Computed values

formula  symmetry  method  result
AuZn11In  C2/m  r2SCAN  unscreened intraband plasma energy 6.75 eV; lowest unscreened intraband plasma energy over electric-field directions 6.60 eV; lowest-energy plasmon 11.62 eV; plasmonic FOM (−Re ε/Im ε) at 633 nm 1.4; solar energy absorption of an opaque layer 16 %; VLT (10 nm film) 12 %
monoclinic C5H5AgO4  No. 15  r²SCAN+rVV10  ratio of bulk modulus to shear modulus 2.43; v_l 2.77 km/s; shear wave velocity 1.43 km/s; average sound velocity 1.60 km/s; Debye temperature (Θ_D) 221 K; minimal lattice thermal conductivity (k_min) 0.68 W/mK
trigonal KLiIrCl6  No. 163  r²SCAN+rVV10  magnetic moment at the Ir site 0.53 Bohr magnetons
orthorhombic TbAuAl  No. 62  r2SCAN  Au–Al nearest-neighbor distance 2.61 Å; Tb–Au nearest-neighbor distance 3.03 Å